Simulation summary

Compound  Space group  Case  measured  Method  Lattice parameter a [Å]  ρ [g/cc]  Average distance from each atom to its closest neighbor [Å]  Shortest Al–neighbor distance in the first coordination shell [Å]  Maximum distance from Al to its first-shell neighbors [Å]  Strain perpendicular to the (111) plane [%]
zinc-blende AlAs  F-43m  -1% biaxial strain in the (111) plane  unstrained AlAs (cubic, F-43m): density = 3.76 g/cm³ (300 K); unstrained AlAs (sphalerite, F-43m): a = 5.662 Å (298 K)  GGA-PBE  5.701  3.654  2.465  2.465  2.479  0.502